First-principles data

underdense amorphous InGaZnO4 of density 5.24 g/cm³, In atom (bonded to 5 O; 3.97 Å from the defect) at an O vacancy holding one H (charge +1; as H on metal; the missing O was bonded to 2 Ga and 1 Zn; nearest metals Ga at 1.8 Å, Ga at 2.1 Å, Zn at 2.7 Å, In at 3.6 Å and In at 3.9 Å) by r2SCAN (remark: such values missed their lab check, which had only other elements; a learned potential made the glass) => indium-115 quadrupolar coupling C_Q -221 MHz, electric field gradient asymmetry parameter 0.78